We ran r²SCAN on a (010) slab of Fe₂CoPt₃ (Cmmm) (5.7 Å film) and found that its total magnetic moment per atom is 1.67 μB/atom.

When K₂AgVCl₆ (P3̄m1) is calculated with PBEsol+SOC, the total magnetic moment per atom is 0.20 μB/atom.

We ran GGA-PBEsol on a neutral Cd vacancy (site 2 of 2) in CdZnS₂ (Pmm2) (24-atom cell, from the pure elements) (remark: doubtful) and found that its E_form is 3.81 eV.

We ran HSE on the (001) surface of LaRhSi2 (Cmcm) (6.3 Å film) and found that its N(E) within ~0.2 eV of EF is 0.321 states/eV per atom.